Computed values

Ti2MnCo3 [P-3m1]; r²SCAN; ⟨V_Bader⟩(Ti) 9.6 Å³; ⟨V_Bader⟩(Mn) 12.0 Å³; ⟨V_Bader⟩(Co) 15.2 Å³